First-principles data

Compound & System & Functional & Remark & Shortest bond from adsorbate Al to surface W [Å] \\
\hline
AlCl3 adsorbed on bare W(110) & coverage 0.88 per nm², intact & rev-vdW-DF2 & at best metastable, as a reacted form is lower in r2SCAN+rVV10 & 2.69 \\